First-principles data

Task: estimate the r2SCAN result for LiTa3Rh4Sb4 (lithium tantalum rhodium antimonide) (I-42m).
Answer: electron density of states mass 0.50 m_e, effective density of conduction states at 300 K 9e+18 per cm³, distance to the next conduction band 0.34 eV, hole mass 0.74 m_e, hole density of states mass 2.1 m_e and effective density of valence states at 300 K 7.9e+19 per cm³

Q: What does r2SCAN give for NaNpS2 (I41/amd)?
A: The volume is 23.9 Å³ per atom.

Q: What does r2SCAN+rVV10 give for NaTlReCl6 (sodium thallium rhenium chloride) (P-31c)?
A: The sizes of spin moments (with spin-orbit coupling, Re) is 1.77 μB.

Task: estimate the r2SCAN shifted to the HSE06 gap result for Li2MgSnS4 (lithium magnesium tin sulfide) (I-4).
Answer: refractive index at long wavelengths 2.08, electronic permittivity 4.34, refractive index at 589 nm 2.17, birefringence at long wavelengths 0.012, birefringence at 589 nm 0.017 and Abbe number 17

Q: What does r2SCAN give for the V-Au compound VAu2 (Immm)?
A: The colour CIELAB (L*) is 75, the colour CIELAB (a*) is 2, the colour CIELAB (b*) is 0.00 and the colour CIELAB (C*) is 2.

Q: What does r2SCAN give for CsPaN2 (cesium protactinium nitride) (R-3m)?
A: The mean electron mass is 0.60 electron masses.

Task: estimate the r2SCAN result for Zr4AgAuC2 (zirconium silver gold carbide) (Amm2).
Answer: unscreened plasma energy of free electrons 3.10 eV, least unscreened plasma energy over polarisations 2.67 eV, lowest plasmon 15.34 eV, sunlight absorbed by an opaque piece 48 %, daylight through a 10 nm film 31 % and width of hyperbolic range 0.00 eV

Task: estimate the r2SCAN result for the Sr-In-Ga compound Sr2InGa (P2_1/m).
Answer: energy of formation -0.51 eV per atom

Task: estimate the r2SCAN result for BaMo6Se8 (barium molybdenum selenide) (R-3).
Answer: field gradient Vzz (Ba) -7.26 ×10²¹ V/m², field gradient's asymmetry (Ba) 0.00, quadrupole coupling size (Ba) 41.4 MHz, highest NQR line (Ba) 20.7 MHz, field gradient Vzz (Mo) -3.17 ×10²¹ V/m² and field gradient's asymmetry (Mo) 0.54

Task: estimate the r2SCAN result for tri-α-PbO2-type zinc tantalate.
Answer: elastic constant (C11) 265 GPa, elastic constant (C12) 126 GPa, elastic constant (C13) 152 GPa, elastic constant (C22) 253 GPa, elastic constant (C23) 134 GPa and elastic constant (C33) 306 GPa

Q: What does r2SCAN give for Ti3Nb2B6 (titanium niobium boride) (Cmmm)?
A: The mean Bader charge (Ti) is 1.45 e, the mean Bader charge (Nb) is 0.93 e and the mean Bader charge (B) is -1.03 e.

Q: What does r2SCAN give for the Mg-Nb-Rh-Ir compound MgNbRhIr (F-43m)?
A: The states at the Fermi level per eV per atom of its element (Nb 4d) is 1.01, the states at the Fermi level per eV per atom of its element (Rh 4d) is 1.16 and the states at the Fermi level per eV per atom of its element (Ir 5d) is 0.68.